DFT results

- B2 CaCd: DFT-r2SCAN elastic constant C44 32.28 GPa, Drude plasma energy (mean over directions) 6.484 eV, resistivity times mean free path, ρλ (mean over directions) 10.57 10⁻¹⁶ Ω m², Poisson's ratio (Hill average) 0.247, longitudinal speed of sound in a polycrystal 3.716 km/s, transverse speed of sound in a polycrystal 2.154 km/s
- C$_{3}$HfTi$_{2}$ [I4/mmm, No. 139]: PET-MAD-S 1.6 (machine-learned potential) elastic constant C44 158.9 GPa, Poisson's ratio (Hill average) 0.192, longitudinal speed of sound in a polycrystal 7.653 km/s, transverse speed of sound in a polycrystal 4.724 km/s, elastic Debye temperature 696.7 K